Calculated properties

* Co₃Ir₄O₁₂Sr [Im-3, #204]: DFT (r2SCAN) net magnetization 0.25 μ_B/atom
* CrNbS₄, sheet: DFT (PBE) (remark: not the ground state) net magnetization 0.46 μ_B/atom
* CoMnPt₂ [Pmmm, #47]: DFT (PBE) net magnetization 0.00 μ_B/atom
* CoRu [Cmme, #67]: DFT (PBEsol) net magnetization 1.13 μ_B/atom
* Cl₆NiTi [R3, #146], -3% biaxial strain in the (0001) plane: rev-vdW-DF2 net magnetization 0.25 μ_B/atom
* CoCuNiPt [Pmmm, #47], +1.5% biaxial strain in the (100) plane, other dimensions held: DFT (PBE) net magnetization 0.70 μ_B/atom
* Co₃Cu₃HgNi [P-6m2, #187]: DFT (PBE) net magnetization 0.61 μ_B/atom
* CoMo [Pm-3m, #221]: DFT (r2SCAN) net magnetization 1.26 μ_B/atom